DFT results

compound, symmetry, system, functional, surface energy [J/m²]
(100) Ge2LaRhZn surface, "I-4m2, #119", film 4.2 angstroms in thickness, DFT-r2SCAN, 1.2